Calculated properties

[r2SCAN+D3(BJ)] MnS2 in P63/mmc (remark: doubtful: it relaxed to a cell whose proportions differ from the given one's by over 8%): density of states within about 0.4 eV of the Fermi level = 0.342 states/eV per atom, spin polarisation near the Fermi level = 67.06 %, largest spin moment on one atom = 3.382 μB [measured: MnS2 (Pa-3): ordered moment 5 μB (for Mn, 4.2 K)]
[DFT (LDA)] CuAl2-type AgIn2: density of states within about 0.4 eV of the Fermi level = 0.406 states/eV per atom
[OFR2] hexagonal hafnium silver nitride Hf2AgN in P6_3/mmc: density of states within about 0.4 eV of the Fermi level = 0.479 states/eV per atom
[BLYP] tetragonal intermetallic NiPtCu6 in I4mm, 1 + 1 superlattice: density of states within about 0.4 eV of the Fermi level = 0.388 states/eV per atom
[AM05] tetragonal strontium palladium gallium silicide SrPd2GaSi in P4/nmm: density of states within about 0.4 eV of the Fermi level = 0.558 states/eV per atom
[DFT-PBEsol] tetragonal gold gallium selenide Au3GaSe4 in I-42m: density of states within about 0.4 eV of the Fermi level = 0.488 states/eV per atom
[DFT-PBEsol] cubic intermetallic Hf2MnIr in Fm-3m: density of states within about 0.4 eV of the Fermi level = 0.408 states/eV per atom
[DFT-r2SCAN] HfGe in Pnma: density of states within about 0.4 eV of the Fermi level = 0.264 states/eV per atom
[rVV10] tetragonal intermetallic Hf2AuAl in I4/mmm: density of states within about 0.4 eV of the Fermi level = 0.831 states/eV per atom
[TM] LaRhBC in P4/nmm: density of states within about 0.4 eV of the Fermi level = 0.636 states/eV per atom
[HISS+SOC] monoclinic Ti6SnGeN2 in C2/m, 2 + 2 superlattice: density of states within about 0.4 eV of the Fermi level = 0.416 states/eV per atom
[DFT-HSE06] Heusler FeCo2Ga: density of states within about 0.4 eV of the Fermi level = 0.528 states/eV per atom, spin polarisation near the Fermi level = -52.53 %, largest spin moment on one atom = 3.089 μB
[AM05] tetragonal intermetallic NiZn3 in I4/mmm: density of states within about 0.4 eV of the Fermi level = 0.302 states/eV per atom
[DFT-PBEsol] monoclinic La2FeIrPd2Sb4 in P2_1/m, 2 + 2 superlattice (remark: doubtful: the k-mesh, or the interpolation on it, may be too coarse): density of states within about 0.4 eV of the Fermi level = 0.591 states/eV per atom
[DFT-HSE06] orthorhombic intermetallic BaAuGa in Pnma: density of states within about 0.4 eV of the Fermi level = 0.354 states/eV per atom
[r2SCAN+D3(BJ)-ATM] hexagonal aluminum telluride AlTe in P6_3/mmc: density of states within about 0.4 eV of the Fermi level = 0.306 states/eV per atom
[DFT (LDA)] orthorhombic hafnium niobium platinum silicide HfNbPt2Si2 in Pmn2_1: density of states within about 0.4 eV of the Fermi level = 0.468 states/eV per atom
[DFT-HSE06] monoclinic Ti2W2Co2CuAg in Pm, 2 + 2 superlattice: density of states within about 0.4 eV of the Fermi level = 0.484 states/eV per atom
[vdW-DF2] Mn2FeCo in Amm2, 1 + 1 superlattice: density of states within about 0.4 eV of the Fermi level = 1.340 states/eV per atom
[DFT-r2SCAN] tetragonal hafnium gallium germanide Hf4GaGe in P4/mbm, 2 + 2 superlattice (remark: doubtful): density of states within about 0.4 eV of the Fermi level = 0.660 states/eV per atom
[DFT-HSE06] tetragonal intermetallic TiTaCu in P4/nmm: density of states within about 0.4 eV of the Fermi level = 0.748 states/eV per atom
[DFT-PBEsol] cubic intermetallic Cr3Co in Pm-3n: density of states within about 0.4 eV of the Fermi level = 1.368 states/eV per atom, spin polarisation near the Fermi level = -1.60 %, largest spin moment on one atom = 0.672 μB
[SCAN+rVV10] L12 Ni3Ge in Pm-3m: density of states within about 0.4 eV of the Fermi level = 0.649 states/eV per atom
[TPSS] LaNbVSi2C in P4/mmm, 1 + 1 superlattice: density of states within about 0.4 eV of the Fermi level = 0.596 states/eV per atom